Within r2SCAN, of the electrons alone, at long wavelengths, Y2Ge3O9 (P6_3/m, hexagonal) is found to have a birefringence of 0.026 and a refractive index of 1.776. Within r2SCAN, of the electrons alone, at long wavelengths, GaSiO3 (P-31m, trigonal) is found to have a birefringence of 0.068 and a refractive index of 1.817. Within HSE06, of the electrons alone, at long wavelengths, NdHfSbO6 (P312, trigonal) is found to have a birefringence of 0.121 and a refractive index of 1.902. Within r2SCAN, of the electrons alone, at long wavelengths, Ca4TbO(BO3)3 (terbium calcium oxyborate) (Cm, monoclinic) is found to have a birefringence of 0.036 and a refractive index of 1.741. TlAgV2O6 (C2/c) was studied in HSE06, of the electrons alone, at long wavelengths, where its birefringence equals 0.093 and its refractive index equals 1.967. Within HSE06, of the electrons alone, at long wavelengths, wolframite-type scandium tantalate (P2/c, monoclinic) is found to have a birefringence of 0.091 and a refractive index of 2.078. Within HSE06, of the electrons alone, at long wavelengths, Bi2Ti4O11 (C2/m) is found to have a birefringence of 0.166 and a refractive index of 2.356. SrV2O6 (strontium metavanadate) (Pnma, orthorhombic) was studied in HSE06, of the electrons alone, at long wavelengths, where its birefringence equals 0.153 and its refractive index equals 1.965. Ca2MoO4 (Pbca, orthorhombic) was studied in HSE06, of the electrons alone, at long wavelengths, where its birefringence equals 0.147 and its refractive index equals 2.132. Cd2SnO4 (Pbam) was studied in r2SCAN, of the electrons alone, at long wavelengths, where its birefringence equals 0.018 and its refractive index equals 2.174. Within r2SCAN, of the electrons alone, at long wavelengths, Ti3SnO8 (P2, monoclinic) is found to have a birefringence of 0.170 and a refractive index of 2.424. Tb(SeO3)Cl (Pnma) was studied in HSE06, of the electrons alone, at long wavelengths, where its birefringence equals 0.080 and its refractive index equals 1.729.